{"compound": "SiGe (space group F-43m) doped with Bi to 1.5×10²¹ cm⁻³ (6.25% substitution of Ge)", "system": "neutral dopants arranged periodically in an ordered alloy, cell fixed to the undoped r2SCAN cell", "method": "DFT-r2SCAN", "remark": "not checked against measurements", "change from spin-orbit coupling in the Fermi level's depth in the band (undoped host with as many electrons in rigid bands) [eV]": 0.000}
{"compound": "GaAs:Cd (F-43m, N_Cd = 8.1×10²⁰ cm⁻³, 3.7% of Ga sites)", "system": "neutral dopants in a periodic supercell, undoped r2SCAN lattice parameters", "method": "DFT-r2SCAN", "remark": "not checked against measurements", "change from spin-orbit coupling in the Fermi level's depth in the band (undoped host with as many holes in rigid bands) [eV]": 0.097}
{"compound": "germanium (space group Fd-3m) with a substitutional phosphorus concentration of 1.4×10²¹ atoms/cm³ (3.12 at.%)", "system": "periodic array of neutral dopants, at the undoped r2SCAN lattice, conduction band edge taken at L", "method": "DFT-r2SCAN", "remark": "not checked against measurements", "change from spin-orbit coupling in the Fermi level's depth in the band (undoped host with as many electrons in rigid bands) [eV]": 0.000}
{"compound": "Cl-doped 2H-MoSe2 (P63/mmc, 6.25% of Se sites substituted, 2.0×10²¹ cm⁻³)", "system": "bulk layered structure, superlattice of neutral dopant atoms, dopant-free r2SCAN+rVV10 cell parameters", "method": "r2SCAN on r2SCAN+rVV10 geometries", "remark": "not checked against measurements", "change from spin-orbit coupling in the Fermi level's depth in the band (undoped host with as many electrons in rigid bands) [eV]": -0.002}
{"compound": "GaAs:C (F-43m, N_C = 3.4×10²⁰ cm⁻³, 1.56% of As sites)", "system": "neutral dopants in a periodic supercell, undoped r2SCAN lattice parameters", "method": "DFT-r2SCAN", "remark": "not checked against measurements", "change from spin-orbit coupling in the Fermi level's depth in the band (undoped host with as many holes in rigid bands) [eV]": 0.086}
{"compound": "SiGe:In (F-43m, N_In = 3.7×10²⁰ cm⁻³, 1.56% of Si sites)", "system": "neutral dopants arranged periodically in an ordered alloy, cell fixed to the undoped r2SCAN cell", "method": "DFT-r2SCAN", "remark": "not checked against measurements", "change from spin-orbit coupling in the Fermi level's depth in the band (undoped host with as many holes in rigid bands) [eV]": 0.053}
{"compound": "V-substituted 2H-WSe2 (P63/mmc, 2% of W replaced, N_V = 3.2×10²⁰ cm⁻³)", "system": "bulk layered structure, superlattice of neutral dopant atoms, dopant-free r2SCAN+rVV10 cell parameters", "method": "r2SCAN on r2SCAN+rVV10 geometries", "remark": "not checked against measurements", "change from spin-orbit coupling in the Fermi level's depth in the band (undoped host with as many holes in rigid bands) [eV]": -0.033}
{"compound": "InP:Ge (F-43m, N_Ge = 6.1×10²⁰ cm⁻³, 3.12% of P sites)", "system": "ordered array of charge-neutral dopants, undoped lattice constants from r2SCAN+rVV10", "method": "DFT-r2SCAN", "remark": "not checked against measurements", "change from spin-orbit coupling in the Fermi level's depth in the band (undoped host with as many holes in rigid bands) [eV]": 0.028}
{"compound": "P63mc ZnO containing 1.2×10²¹ cm⁻³ of Sc_Zn substitutional defects (2.78% of Zn sites)", "system": "neutral dopants in a periodic supercell, undoped r2SCAN lattice parameters", "method": "DFT-r2SCAN", "remark": "not checked against measurements", "change from spin-orbit coupling in the Fermi level's depth in the band (undoped host with as many electrons in rigid bands) [eV]": 0.001}
{"compound": "4H polytype of SiC (P6₃mc) in which arsenic occupies 1.56% of the silicon sites (7.6×10²⁰ dopants per cm³)", "system": "periodic array of neutral dopants, site beside 4 C (quasi-cubic), at the undoped r2SCAN lattice, site symmetry 3m", "method": "DFT-r2SCAN", "remark": "not checked against measurements; another form is close in energy, and other methods may prefer it", "change from spin-orbit coupling in the Fermi level's depth in the band (undoped host with as many electrons in rigid bands) [eV]": 0.000}
{"compound": "GaAs:S (F-43m, N_S = 3.4×10²⁰ cm⁻³, 1.56% of As sites)", "system": "neutral dopants in a periodic supercell, undoped r2SCAN lattice parameters", "method": "DFT-r2SCAN", "remark": "not checked against measurements", "change from spin-orbit coupling in the Fermi level's depth in the band (undoped host with as many electrons in rigid bands) [eV]": -0.001}
{"compound": "2H-MoSe2 (P63/mmc) with Nb on 2% of the Mo sites (3.2×10²⁰ cm⁻³)", "system": "bulk layered crystal, periodic array of neutral dopants, at the undoped r2SCAN+rVV10 lattice", "method": "r2SCAN on r2SCAN+rVV10 geometries", "remark": "not checked against measurements", "change from spin-orbit coupling in the Fermi level's depth in the band (undoped host with as many holes in rigid bands) [eV]": 0.001}
{"compound": "boron-doped Si3Ge (P-4m2) containing 3.8×10²⁰ cm⁻³ of substitutional B_Ge (3.12% of that sublattice)", "system": "neutral dopants arranged periodically in an ordered alloy, cell fixed to the undoped r2SCAN cell", "method": "DFT-r2SCAN", "remark": "not checked against measurements", "change from spin-orbit coupling in the Fermi level's depth in the band (undoped host with as many holes in rigid bands) [eV]": 0.036}
{"compound": "β-Ga2O3:Sn (C2/m) with [Sn] = 1.6×10²¹ cm⁻³ (4.17% of the Ga sites)", "system": "periodic array of neutral dopants, site beside 6 O, at the undoped r2SCAN lattice, site symmetry m", "method": "DFT-r2SCAN", "remark": "not checked against measurements", "change from spin-orbit coupling in the Fermi level's depth in the band (undoped host with as many electrons in rigid bands) [eV]": 0.000}
{"compound": "ZnO:Al (P6_3mc, N_Al = 8.8×10²⁰ cm⁻³, substitutional on 2.08% of the Zn sublattice)", "system": "neutral dopants in a periodic supercell, undoped r2SCAN lattice parameters", "method": "DFT-r2SCAN", "remark": "not checked against measurements", "change from spin-orbit coupling in the Fermi level's depth in the band (undoped host with as many electrons in rigid bands) [eV]": 0.000}
{"compound": "Ta-substituted 2H-MoTe2 (P63/mmc, 3.12% of Mo replaced, N_Ta = 4.1×10²⁰ cm⁻³)", "system": "bulk layered structure, superlattice of neutral dopant atoms, dopant-free r2SCAN+rVV10 cell parameters", "method": "r2SCAN on r2SCAN+rVV10 geometries", "remark": "not checked against measurements", "change from spin-orbit coupling in the Fermi level's depth in the band (undoped host with as many holes in rigid bands) [eV]": -0.017}
{"compound": "heavily phosphorus-doped 3C-SiC (F-43m, doping concentration 1.8×10²¹ cm⁻³, 3.7% Si-site substitution)", "system": "neutral dopants in a periodic supercell, undoped r2SCAN lattice parameters", "method": "DFT-r2SCAN", "remark": "not checked against measurements", "change from spin-orbit coupling in the Fermi level's depth in the band (undoped host with as many electrons in rigid bands) [eV]": 0.000}
{"compound": "InP (F-43m) with Si on 1.56% of the In sites (3.1×10²⁰ cm⁻³)", "system": "periodic array of neutral dopants, at the undoped r2SCAN+rVV10 lattice", "method": "DFT-r2SCAN", "remark": "not checked against measurements", "change from spin-orbit coupling in the Fermi level's depth in the band (undoped host with as many electrons in rigid bands) [eV]": -0.002}
{"compound": "SiGe (F-43m) with P on 0.926% of the Si sites (2.2×10²⁰ cm⁻³)", "system": "ordered alloy, periodic array of neutral dopants, at the undoped r2SCAN lattice", "method": "DFT-r2SCAN", "remark": "not checked against measurements", "change from spin-orbit coupling in the Fermi level's depth in the band (undoped host with as many electrons in rigid bands) [eV]": 0.001}
{"compound": "InP (F-43m) with Se on 3.12% of the P sites (6.1×10²⁰ cm⁻³)", "system": "periodic array of neutral dopants, at the undoped r2SCAN+rVV10 lattice", "method": "DFT-r2SCAN", "remark": "not checked against measurements", "change from spin-orbit coupling in the Fermi level's depth in the band (undoped host with as many electrons in rigid bands) [eV]": -0.003}
{"compound": "GaN (P63mc) with Se on 1.39% of the N sites (6.1×10²⁰ cm⁻³)", "system": "periodic array of neutral dopants, at the undoped r2SCAN lattice", "method": "DFT-r2SCAN", "remark": "not checked against measurements", "change from spin-orbit coupling in the Fermi level's depth in the band (undoped host with as many electrons in rigid bands) [eV]": 0.000}
{"compound": "InAs:Cd (F-43m, N_Cd = 5.6×10²⁰ cm⁻³, 3.12% of In sites)", "system": "ordered array of charge-neutral dopants, undoped lattice constants from r2SCAN+rVV10", "method": "DFT-r2SCAN", "remark": "not checked against measurements", "change from spin-orbit coupling in the Fermi level's depth in the band (undoped host with as many holes in rigid bands) [eV]": 0.095}
{"compound": "As-doped 4H-SiC (P6₃mc, 1.0×10²¹ cm⁻³, 2.08% of C sites substituted)", "system": "periodic array of neutral dopants, site beside 4 Si (hexagonal), at the undoped r2SCAN lattice, site symmetry 3m", "method": "DFT-r2SCAN", "remark": "not checked against measurements; another form is close in energy, and other methods may prefer it", "change from spin-orbit coupling in the Fermi level's depth in the band (undoped host with as many electrons in rigid bands) [eV]": 0.000}
{"compound": "Si3Ge (P-4m2) with P on 4.17% of the Si sites (1.5×10²¹ cm⁻³)", "system": "ordered alloy, periodic array of neutral dopants, site beside 4 Si, at the undoped r2SCAN lattice, site symmetry -42m", "method": "DFT-r2SCAN", "remark": "not checked against measurements; another form is close in energy, and other methods may prefer it", "change from spin-orbit coupling in the Fermi level's depth in the band (undoped host with as many electrons in rigid bands) [eV]": 0.000}
{"compound": "Sb-doped 4H-SiC (P6₃mc, 3.0×10²¹ cm⁻³, 6.25% of Si sites substituted)", "system": "periodic array of neutral dopants, site beside 4 C (quasi-cubic), at the undoped r2SCAN lattice, site symmetry 3m", "method": "DFT-r2SCAN", "remark": "not checked against measurements; another form is close in energy, and other methods may prefer it", "change from spin-orbit coupling in the Fermi level's depth in the band (undoped host with as many electrons in rigid bands) [eV]": 0.000}
{"compound": "arsenic-doped Si3Ge (P-4m2) containing 7.5×10²⁰ cm⁻³ of substitutional As_Ge (6.25% of that sublattice)", "system": "neutral dopants arranged periodically in an ordered alloy, cell fixed to the undoped r2SCAN cell", "method": "DFT-r2SCAN", "remark": "not checked against measurements", "change from spin-orbit coupling in the Fermi level's depth in the band (undoped host with as many electrons in rigid bands) [eV]": 0.000}
{"compound": "1.85 at.% In-substituted Si (Fd-3m, impurity density 9.2×10²⁰ cm⁻³)", "system": "neutral dopants in a periodic supercell, undoped r2SCAN lattice parameters", "method": "DFT-r2SCAN", "remark": "not checked against measurements", "change from spin-orbit coupling in the Fermi level's depth in the band (undoped host with as many holes in rigid bands) [eV]": 0.015}
{"compound": "0.463 at.% As-substituted Ge (Fd-3m, impurity density 2.0×10²⁰ cm⁻³)", "system": "periodic array of neutral dopants, at the undoped r2SCAN lattice, conduction band edge taken at L", "method": "DFT-r2SCAN", "remark": "not checked against measurements", "change from spin-orbit coupling in the Fermi level's depth in the band (undoped host with as many electrons in rigid bands) [eV]": 0.000}
{"compound": "heavily antimony-doped 3C-SiC (F-43m, doping concentration 1.5×10²¹ cm⁻³, 3.12% Si-site substitution)", "system": "neutral dopants in a periodic supercell, undoped r2SCAN lattice parameters", "method": "DFT-r2SCAN", "remark": "not checked against measurements", "change from spin-orbit coupling in the Fermi level's depth in the band (undoped host with as many electrons in rigid bands) [eV]": 0.000}
{"compound": "β-Ga2O3 (C2/m) with Ge on 1.67% of the Ga sites (6.3×10²⁰ cm⁻³)", "system": "periodic array of neutral dopants, site beside 4 O, at the undoped r2SCAN lattice, site symmetry m", "method": "DFT-r2SCAN", "remark": "not checked against measurements; another form is close in energy, and other methods may prefer it", "change from spin-orbit coupling in the Fermi level's depth in the band (undoped host with as many electrons in rigid bands) [eV]": 0.000}
{"compound": "P63mc ZnO containing 1.2×10²¹ cm⁻³ of I_O substitutional defects (2.78% of O sites)", "system": "neutral dopants in a periodic supercell, undoped r2SCAN lattice parameters", "method": "DFT-r2SCAN", "remark": "not checked against measurements", "change from spin-orbit coupling in the Fermi level's depth in the band (undoped host with as many electrons in rigid bands) [eV]": 0.001}
{"compound": "P63mc GaN containing 1.2×10²¹ cm⁻³ of Te_N substitutional defects (2.78% of N sites)", "system": "neutral dopants in a periodic supercell, undoped r2SCAN lattice parameters", "method": "DFT-r2SCAN", "remark": "not checked against measurements", "change from spin-orbit coupling in the Fermi level's depth in the band (undoped host with as many electrons in rigid bands) [eV]": 0.000}